Crystal	System	Functional	Remark	Adsorption energy (negative if bound) [eV]
HCl adsorbed on bare α-quartz SiO$_2$(0001) with siloxane-bridge termination	coverage 0.70 per nm², intact	HSE06-D3//r2SCAN+rVV10	not checked against measurements	-0.24